First-principles data

CaMnO(AsO$_4$) in C2/c
functional: r²SCAN+U
heat of formation: -2.27 eV atom⁻¹

SrCuSi$_2$O$_6$ in P4/m
functional: r²SCAN
heat of formation: -2.63 eV atom⁻¹

TaMnAs2F in Ima2
functional: r²SCAN+rVV10
heat of formation: -0.98 eV atom⁻¹

Mn$_4$Ni$_5$Sb$_4$ in P$\bar{4}$3m
functional: r²SCAN
heat of formation: -0.31 eV atom⁻¹

SrNi$_2$Al$_9$ in P6/mmm
functional: r²SCAN
heat of formation: -0.38 eV atom⁻¹

CsCuI2 in C2/c
functional: r²SCAN+rVV10
heat of formation: -0.97 eV atom⁻¹

KH$_2$F$_3$ in P3$_1$21
functional: r²SCAN+rVV10
heat of formation: -2.19 eV atom⁻¹
lab value: KH2F3 (phase not stated): formation enthalpy = -296.7 kcal/mol, or -2.144 eV/atom (298 K)

NaAsTe$_2$ in C2/c
functional: r²SCAN
heat of formation: -0.44 eV atom⁻¹

RbCr$_2$F$_6$ in C2
functional: r²SCAN
heat of formation: -3.00 eV atom⁻¹

Na$_2$Be$_5$As$_4$ in Imm2
functional: GGA-PBE
heat of formation: -0.21 eV atom⁻¹

TaMoO$_4$ in I4$_1$md
functional: r²SCAN
heat of formation: -2.54 eV atom⁻¹

Na$_2$HfTeO$_6$ in P2$_1$/c
functional: HSE
heat of formation: -2.11 eV atom⁻¹